First-principles data

[r²SCAN] TiB2 (P6/mmm), Mg migration by the vacancy mechanism, on Ti's site, paired with a vacancy of Ti: Q_Bader(Mg), lowest-energy state = 1.68 e, magnetic moment of Mg in the lowest-energy state = 0 μB, ground-state relaxation volume = 0.3 Å³, minimum Mg-B distance in the ground state = 2.37 Å, minimum Mg-Ti distance in the ground state = 3.02 Å
[r²SCAN] indium monophosphide (InP), Mg atom occupying an In lattice site complexed with a N atom occupying a P lattice site, charge -1, atom: Mg with 1 N at 2.10 Å and 3 P at 2.57 Å, part of the defect: ground-state Bader charge of Mg = 1.58 e
[r²SCAN] an extra Mg atom in amorphous W64B20N16, relaxed from the largest voids, mean over sites (remark: a learned potential made the glass): q_Bader(Mg) at the energy minimum = 1.63 e, atomic volume of Mg at its relaxed site from Bader analysis = 4.6 Å³, local magnetic moment of Mg in the relaxed position = 0 μB, nearest-neighbor distance of Mg in the relaxed structure = 2.03 Å
[r²SCAN] tantalum(IV) carbide (TaC) (No. 225), Mg at an interstitial site: Mg Bader charge = 1.55 e, Mg magnetic moment = 0 μB, relaxation volume = 18.9 Å³, shortest Mg-C interatomic distance = 1.99 Å, shortest Mg-Ta interatomic distance = 2.34 Å
[r²SCAN] gallium monoarsenide (GaAs), Mg atom occupying a Ga lattice site complexed with an As vacancy, charge -2, atom: Mg with 3 As at 2.61 to 2.72 Å and 2 Ga at 2.89 to 3.30 Å, part of the defect: ground-state Bader charge of Mg = 1.52 e
[r²SCAN] amorphous Ti₃₅Al₁₅N₅₀ with one added Mg atom, relaxation started from the biggest holes in the network, averaged over sites (remark: a learned potential made the glass): Mg Bader charge in the transition state for the lowest-barrier migration hop = 1.67 e, V_B(Mg) at the TS of the lowest-E_a hop = 5.3 Å³, μ(Mg) at the saddle point, lowest-barrier hop = 0 μB, nearest-neighbor distance of Mg at the saddle point of the lowest-barrier hop = 2.02 Å
[r²SCAN] amorphous WSi₂ with one added Mg atom, relaxation started from the biggest holes in the network, averaged over sites (remark: a learned potential made the glass): q_Bader(Mg) at the energy minimum = 1.62 e, atomic volume of Mg at its relaxed site from Bader analysis = 5.4 Å³, local magnetic moment of Mg in the relaxed position = 0 μB, nearest-neighbor distance of Mg in the relaxed structure = 2.57 Å